DFT results

K2BiSbO4 in C2 | r2SCAN+D3(BJ) | mean electronic relative permittivity 3.771 | long-wavelength refractive index (mean over directions) 1.942
Ga$_{2}$K$_{2}$IBr$_{5}$ in P1, triclinic | PBEsol (remark: doubtful) | mean electronic relative permittivity 5.354 | long-wavelength refractive index (mean over directions) 2.314
rock-salt RbF in Fm-3m | PBEsol | mean electronic relative permittivity 2.143 | long-wavelength refractive index (mean over directions) 1.464 | birefringence (extraordinary less ordinary index) 0.000; vs lab value: electronic permittivity 1.96 (square of refractive index), refractive index 1.396 (at 589 nm, 298 K)
Bi$_{2}$Sr$_{5}$OTe in P4/mmm, tetragonal | PBEsol (remark: doubtful) | mean electronic relative permittivity 10.85 | long-wavelength refractive index (mean over directions) 3.293
ZnBaNaSb in F-43m, cubic | PBEsol (remark: doubtful) | mean electronic relative permittivity 23.62 | long-wavelength refractive index (mean over directions) 4.861
Sr4Sb2S in I4/mmm | PBEsol (remark: doubtful) | mean electronic relative permittivity 9.688 | long-wavelength refractive index (mean over directions) 3.112
CaInAsS in R3m | PBEsol (remark: doubtful) | mean electronic relative permittivity 10.41 | long-wavelength refractive index (mean over directions) 3.227
CsAlF4 in P4/mbm, on the lattice of RbAlF4 | PBEsol | mean electronic relative permittivity 2.371 | long-wavelength refractive index (mean over directions) 1.540 | birefringence (extraordinary less ordinary index) -0.032
BiNa$_{2}$CsSe$_{4}$ in I-42m, tetragonal | PBEsol (remark: doubtful) | mean electronic relative permittivity 5.928 | long-wavelength refractive index (mean over directions) 2.435
Ba$_{2}$NaO$_{6}$Cl in Fm-3m, cubic | PBEsol (remark: doubtful) | mean electronic relative permittivity 4.004 | long-wavelength refractive index (mean over directions) 2.001
RhThAs in F-43m, cubic | PBEsol (remark: doubtful) | mean electronic relative permittivity 21.15 | long-wavelength refractive index (mean over directions) 4.598
HfGe2Si3N8 in Cc | GAM | mean electronic relative permittivity 4.758 | long-wavelength refractive index (mean over directions) 2.181
VRb$_{3}$Te$_{4}$ in I-43m, cubic | PBEsol (remark: doubtful) | mean electronic relative permittivity 6.593 | long-wavelength refractive index (mean over directions) 2.568
CuYGeS$_{3}$ in P2$_{1}$/m, monoclinic | PBEsol (remark: doubtful) | mean electronic relative permittivity 9.358 | long-wavelength refractive index (mean over directions) 3.059
BaPbTe2 in P4/mmm | PBEsol (remark: doubtful) | mean electronic relative permittivity 13.90 | long-wavelength refractive index (mean over directions) 3.729
Pb$_{2}$KRbP$_{2}$ in P3m1, trigonal | PBEsol (remark: doubtful) | mean electronic relative permittivity 10.54 | long-wavelength refractive index (mean over directions) 3.247
SnC in P6$_{3}$mc, hexagonal | PBEsol (remark: doubtful) | mean electronic relative permittivity 10.12 | long-wavelength refractive index (mean over directions) 3.180
C$_{2}$H$_{4}$N$_{2}$NiSe$_{4}$ in P2$_{1}$/c, monoclinic | N12 (remark: doubtful) | mean electronic relative permittivity 5.024 | long-wavelength refractive index (mean over directions) 2.241
ordered Mg$_{0.25}$Zn$_{0.75}$O in Pm, monoclinic, uniaxial strain ∥ [001]: -1.5% | PBEsol (remark: doubtful) | mean electronic relative permittivity 4.412 | long-wavelength refractive index (mean over directions) 2.100
NpNa$_{5}$O$_{6}$ in C2/m, monoclinic, ε$_{biax}$ = +2.25% in the (100) plane, all other strains zero | SOGGA11 | mean electronic relative permittivity 2.963 | long-wavelength refractive index (mean over directions) 1.721
VTlN$_{2}$ in Fd-3m, cubic | SG4 (remark: doubtful) | mean electronic relative permittivity 20.61 | long-wavelength refractive index (mean over directions) 4.540
ordered In$_{0.5}$Al$_{0.5}$As in P3m1, trigonal, in the unit cell of InAlP$_{2}$ | PBEsol (remark: doubtful) | mean electronic relative permittivity 10.63 | long-wavelength refractive index (mean over directions) 3.260
AsGaCl$_{6}$ in R-3, rhombohedral | PBEsol | mean electronic relative permittivity 5.654 | long-wavelength refractive index (mean over directions) 2.378 | birefringence (extraordinary less ordinary index) 0.101
double perovskite UMgBa$_{2}$O$_{6}$ | r2SCAN | mean electronic relative permittivity 4.066 | long-wavelength refractive index (mean over directions) 2.016 | birefringence (extraordinary less ordinary index) 0.000
PbCd$_{3}$SeTe$_{3}$ in P3m1, trigonal | PBEsol (remark: doubtful) | mean electronic relative permittivity 9.113 | long-wavelength refractive index (mean over directions) 3.019
B$_{4}$P$_{3}$As in I-42m, tetragonal, ε = -3% along [001], all other strain components zero | PBEsol (remark: doubtful) | mean electronic relative permittivity 9.583 | long-wavelength refractive index (mean over directions) 3.096
NiLuLiGe in F-43m, cubic | EV93 (remark: doubtful) | mean electronic relative permittivity 22.17 | long-wavelength refractive index (mean over directions) 4.708
Zn$_{2}$CaO$_{3}$ in P3m1, trigonal | PBEsol (remark: doubtful) | mean electronic relative permittivity 4.549 | long-wavelength refractive index (mean over directions) 2.133
GaAl3Sb4 in P-43m | PBEsol (remark: doubtful) | mean electronic relative permittivity 13.72 | long-wavelength refractive index (mean over directions) 3.704
Cs$_{2}$SeI$_{6}$ in Fm-3m, cubic | r2SCAN+D3(BJ)-ATM (remark: doubtful) | mean electronic relative permittivity 5.858 | long-wavelength refractive index (mean over directions) 2.420
HgLiCsTe$_{2}$ in I-4m2, tetragonal | r2SCAN (remark: doubtful) | mean electronic relative permittivity 6.542 | long-wavelength refractive index (mean over directions) 2.558
SnTi$_{2}$S$_{6}$ in P-3m1, trigonal | HLE16 (remark: doubtful) | mean electronic relative permittivity 12.57 | long-wavelength refractive index (mean over directions) 3.545